Computed values

We ran r2SCAN on orthorhombic Hf3Zr13 in Amm2 and found that its ρλ along the worst axis is 18.4 ×10⁻¹⁶ Ω m².

We ran r2SCAN+U on Ba2MnTaO6 in I4/mmm and found that its Ba 5p PDOS per atom integrated over occupied states is 5.9, its mean energy of the filled barium 5p states measured from the valence band edge is -11.05 eV, its Mn 3d PDOS per atom integrated over occupied states is 4.9, its mean energy of the filled manganese 3d states measured from the valence band edge is -3.86 eV, its Ta 5d PDOS per atom integrated over occupied states is 2.4 and its mean energy of the filled tantalum 5d states measured from the valence band edge is -4.21 eV.

We ran r2SCAN on monoclinic NaCd(BF4)F2 in C2 and found that its me* is 0.66 m₀.

When Mg2Rh2Ge in P4/mbm is calculated with r2SCAN, the optical dielectric constant (real part, 633 nm) is 4.4 and the imaginary relative permittivity (2nk) at 633 nm is 14.

We ran r2SCAN+rVV10 on the 119Sn Mössbauer parameters of monoclinic SnNS in P2_1/c and found that its isomer shift (IS) at the Sn site relative to CaSnO3 or SnO2 is 3.47 mm/s, its Mössbauer quadrupole splitting of tin is 1.59 mm/s, its electric field gradient (EFG) Vzz at tin nuclei is -19.1 ×10²¹ V/m² and its electric field gradient asymmetry η at the tin nucleus is 0.01.

When cubic TaNi4Pt in F-43m is calculated with r2SCAN, the average QTAIM atomic volume of Ta is 12.6 Å³, the average QTAIM atomic volume of Ni is 10.5 Å³ and the average QTAIM atomic volume of Pt is 17.8 Å³.

We ran r2SCAN on tetragonal MgCrRh2 in P4/mmm and found that its average volume per atom is 14.2 Å³/atom.

When orthorhombic Au3Ga2Al in Pmmn is calculated with r2SCAN, the Fermi-level density of states is 0.28 per eV per atom.

When monoclinic TlCrGeTe3 in P2_1/m is calculated with r2SCAN+rVV10, the unsigned on-site spin magnetic moment (Cr, w/ SOC) is 3.18 μB and the total spin moment M_spin with spin–orbit coupling (SOC) is 3.01 μB per formula unit.

When orthorhombic Ba4AsOTe in Cmcm is calculated with r2SCAN+rVV10, the Bader partial charge averaged over Ba sites is 1.25 e, the Bader partial charge averaged over As sites is -1.97 e, the Bader partial charge averaged over O sites is -1.48 e and the Bader partial charge averaged over Te sites is -1.55 e.

When tetragonal CaNiGe3 in I4mm is calculated with r2SCAN, the plasma energy ħω_p is 4.69 eV, the RMS Fermi velocity is 6.74 ×10⁵ m/s, the electrical resistivity times electron MFP is 16.3 ×10⁻¹⁶ Ω m², the smallest principal plasma frequency is 4.23 eV, the Drude plasma energy (maximum over directions) is 4.91 eV and the ρλ product along the best axis is 15.5 ×10⁻¹⁶ Ω m².

We ran r2SCAN on tetragonal CoPdAu in P4/nmm and found that its magnetic moment per atom is 0.75 μB/atom.